Computed values

alpha-aluminium oxide [R3̄c], substitutional Li on the Al site (Li_Al), most stable geometry for each charge state / HSE06 (remark: not checked against measurements) / relaxation volume (charge -2, Fermi level at the valence band top) 4.4 Å³ / relaxation volume (charge -2, Fermi level at the conduction band bottom) -12.0 Å³ / slope of the formation energy with tensile biaxial strain in the (001) plane (charge -2, Fermi level at the valence band top) -275 meV/% / slope of the formation energy with tensile strain under uniaxial stress along [100] (charge -2, Fermi level at the valence band top) -96 meV/%
pentatitanium trisilicide [P6₃/mcm], Si vacancy defect (Vac_Si) / r2SCAN / relaxation volume (144-site supercell) -4.1 Å³
magnesia [Fm3̄m], Zn interstitial (Znᵢ), in the energetically most favorable arrangement on its migration route / PBEsol (remark: not checked against measurements) / relaxation volume (charge +2, Fermi level at the valence band top) 24.8 Å³ / relaxation volume (charge +2, Fermi level at the conduction band bottom) 44.3 Å³
ruthenium metal [P6₃/mmc], substitutional Cr dopant (Cr_Ru) / r2SCAN (remark: it's magnetic in only some functionals) / relaxation volume (216-site supercell) -1.0 Å³ / distance from the defect atom to the nearest Ru atom 2.63 Å / Bader charge of the Cr defect atom 0.86 e / local magnetic moment of the Cr defect atom along the cell's 1.88 μB
monoclinic gallia, oxygen–gallium divacancy (Vac_O–Vac_Ga), most stable geometry for each charge state / DD-r2SCAN (remark: not checked against measurements) / relaxation volume (charge -1, Fermi level at the valence band top) -1.4 Å³ / relaxation volume (charge -1, Fermi level at the conduction band bottom) -8.6 Å³ / slope of the formation energy with tensile biaxial strain in the (001) plane (charge -1, Fermi level at the valence band top) 148 meV/% / slope of the formation energy with tensile strain under uniaxial stress along [100] (charge -1, Fermi level at the valence band top) -37 meV/%
fcc gold, substitutional Cu dopant (Cu_Au) / PBEsol (remark: this method missed its lab check) / relaxation volume -4.7 Å³ / slope of the formation energy with tensile biaxial strain in the (111) plane 32 meV/% / slope of the formation energy with tensile strain under uniaxial stress along [100] 4 meV/%
alpha-quartz SiO2 [P3221], Ga on Si's site, in its lowest form at each charge / DD-r2SCAN (remark: not checked against measurements) / relaxation volume (charge +1, Fermi level at the valence band top) 6.5 Å³ / relaxation volume (charge +1, Fermi level at the conduction band bottom) 27.2 Å³
indium gallium zinc oxide [P2/m], substitutional vanadium on the Ga site, no cation disorder, lowest-energy defect geometry at each charge / DD-r2SCAN (remark: not checked against measurements) / relaxation volume (charge +1, Fermi level at the valence band top) 2.7 Å³ / relaxation volume (charge +1, Fermi level at the conduction band bottom) 6.4 Å³
wurtzite aluminium nitride [P6₃mc], interstitial N paired with interstitial N (Nᵢ–Nᵢ), most stable geometry for each charge state / r2SCAN (remark: not checked against measurements) / relaxation volume (charge +1, Fermi level at the valence band top) 18.7 Å³ / relaxation volume (charge +1, Fermi level at the conduction band bottom) 25.5 Å³ / slope of the formation energy with tensile biaxial strain in the (001) plane (charge +1, Fermi level at the valence band top) -455 meV/% / slope of the formation energy with tensile strain under uniaxial stress along [100] (charge +1, Fermi level at the valence band top, minimum over orientations) -249 meV/% / slope of the formation energy with tensile strain under uniaxial stress along [100] (charge +1, Fermi level at the valence band top, maximum over orientations) -13 meV/%
wurtzite GaN [P63mc], As on N's site next to As on N's site, in its lowest form at each charge / DD-r2SCAN (remark: not checked against measurements) / relaxation volume (charge +1, Fermi level at the valence band top) 32.8 Å³ / relaxation volume (charge +1, Fermi level at the conduction band bottom) 38.9 Å³ / slope of the formation energy with tensile biaxial strain in the (001) plane (charge +1, Fermi level at the valence band top) -582 meV/% / slope of the formation energy with tensile strain under uniaxial stress along [100] (charge +1, Fermi level at the valence band top, minimum over orientations) -241 meV/% / slope of the formation energy with tensile strain under uniaxial stress along [100] (charge +1, Fermi level at the valence band top, maximum over orientations) -106 meV/%
A-lanthanum(III) oxide, Sn interstitial (Snᵢ), in the energetically most favorable arrangement on its migration route / PBEsol (remark: a rival form or path lies close; not checked against measurements) / relaxation volume (charge +4, Fermi level at the valence band top) 32.9 Å³ / relaxation volume (charge +4, Fermi level at the conduction band bottom) 34.3 Å³
disilicon dinitride oxide [Cmc2₁], substitutional Sb on the Si site (Sb_Si), most stable geometry for each charge state / HSE06 (remark: not checked against measurements) / relaxation volume (charge +1, Fermi level at the valence band top) 7.1 Å³ / relaxation volume (charge +1, Fermi level at the conduction band bottom) 16.3 Å³ / slope of the formation energy with tensile biaxial strain in the (001) plane (charge +1, Fermi level at the valence band top) -108 meV/% / slope of the formation energy with tensile strain under uniaxial stress along [100] (charge +1, Fermi level at the valence band top) -36 meV/%